Simulation summary

Q: What does SCAN give for Ba2TiSnO6 (P4/mmm) (-2% biaxial strain in the (110) plane) (remark: doubtful)?
A: The hole conductivity effective mass (directional harmonic mean) is 1.159 mₑ.